Relaxed structures from a DFT study of the reaction Ru(chd)(CO)3* → Ru(CO)3* + chd* on Ru(10-15) precovered with 5.9 NH per nm²

They can include metastable forms and reference structures, such as a clean host or a free molecule. Learned potentials proposed many of the starting structures, and made any amorphous part.

A slab (H10N10Ru100), relaxed in rev-vdW-DF2 with the first 50 atoms held:
120
Lattice="14.2115 0 0 -6.4626 11.9131 0 0 0 25" pbc="T T F"
Ru 7.378 0.919 6
Ru 6.086 3.301 6
Ru 4.793 5.684 6
Ru 3.501 8.067 6
Ru 2.208 10.449 6
Ru 0.273 0.148 6.134
Ru -1.02 2.53 6.134
Ru -2.312 4.913 6.134
Ru -3.605 7.296 6.134
Ru -4.897 9.678 6.134
Ru 4.793 1.058 6.803
Ru 3.501 3.441 6.803
Ru 2.208 5.824 6.803
Ru 0.916 8.206 6.803
Ru -0.377 10.589 6.803
Ru 11.899 0.287 6.937
Ru 10.607 2.67 6.937
Ru 9.314 5.053 6.937
Ru 8.022 7.435 6.937
Ru 6.729 9.818 6.937
Ru 2.208 1.198 7.607
Ru 0.916 3.581 7.607
Ru -0.377 5.963 7.607
Ru -1.669 8.346 7.607
Ru -2.962 10.729 7.607
Ru 9.314 0.427 7.741
Ru 8.022 2.81 7.741
Ru 6.729 5.192 7.741
Ru 5.437 7.575 7.741
Ru 4.144 9.957 7.741
Ru -0.377 1.338 8.411
Ru -1.669 3.72 8.411
Ru -2.962 6.103 8.411
Ru -4.254 8.485 8.411
Ru -5.547 10.868 8.411
Ru 6.729 0.567 8.544
Ru 5.437 2.949 8.544
Ru 4.144 5.332 8.544
Ru 2.852 7.714 8.544
Ru 1.559 10.097 8.544
Ru 11.25 1.477 9.214
Ru 9.957 3.86 9.214
Ru 8.665 6.242 9.214
Ru 7.372 8.625 9.214
Ru 6.08 11.008 9.214
Ru 4.144 0.706 9.348
Ru 2.852 3.089 9.348
Ru 1.559 5.471 9.348
Ru 0.267 7.854 9.348
Ru -1.026 10.237 9.348
Ru 8.675 1.635 10.029
Ru 7.36 3.994 9.988
Ru 6.108 6.403 10.038
Ru 4.784 8.76 9.998
Ru 3.531 11.15 10.011
Ru 1.561 0.846 10.109
Ru 0.274 3.24 10.092
Ru -1.032 5.623 10.122
Ru -2.317 7.966 10.121
Ru -3.6 10.404 10.119
Ru 6.054 1.738 10.796
Ru 4.775 4.117 10.784
Ru 3.487 6.538 10.796
Ru 2.208 8.926 10.791
Ru 0.916 11.275 10.797
Ru 13.161 0.968 10.925
Ru 11.868 3.362 10.925
Ru 10.602 5.758 10.931
Ru 9.272 8.119 10.933
Ru 8.025 10.52 10.923
Ru 3.442 1.849 11.582
Ru -0.468 9.043 11.564
Ru 10.565 1.122 11.739
Ru 2.175 4.242 11.659
Ru 0.88 6.645 11.66
Ru -1.696 11.399 11.726
Ru 9.345 3.474 11.789
Ru 6.736 8.262 11.845
Ru 5.428 10.703 11.778
Ru 8.012 5.932 11.862
Ru 0.858 2.071 12.304
Ru -0.387 4.325 12.308
Ru -2.995 9.156 12.298
Ru -4.271 11.591 12.351
Ru 7.977 1.189 12.487
Ru 6.706 3.602 12.468
Ru 5.348 5.926 12.518
Ru -1.584 6.851 12.474
Ru 2.852 10.881 12.461
Ru 3.992 8.416 12.657
Ru 12.559 2.188 13.079
Ru 7.424 11.809 13.148
N 8.322 4.428 13.224
Ru 11.37 4.53 13.157
Ru 9.999 7.041 13.217
Ru 1.502 8.632 13.249
N 5.659 9.319 13.206
Ru 8.774 9.3 13.231
Ru 0.359 10.848 13.246
Ru 5.428 1.43 13.343
Ru 2.983 6.158 13.338
Ru 4.197 3.823 13.351
N 7.98 7.407 13.442
N 0.154 7.082 13.551
N -1.441 11.432 13.803
N -2.619 6.279 14.125
N -5.162 11.086 14.094
H 8.612 4.597 14.196
H 5.972 9.479 14.172
H 0.299 6.429 14.338
H 7.449 7.123 14.274
N 4.565 5.498 14.377
N 2.998 7.91 14.38
H -2.117 11.053 14.477
N 4.676 2.534 14.706
H -4.786 11.306 15.024
H -2.25 6.495 15.059
H 4.849 5.666 15.349
H 3.304 8.044 15.35
H 4.804 2.639 15.72
